formula; symmetry; case; functional; electronic DOS in a window of about ±0.2 eV centered on the Fermi energy [states/eV per atom]; ⟨v_F⟩ [10⁵ m/s]
BaPtBi; P-6m2; at 2 GPa; DFT-PBEsol; 0.641; 4.138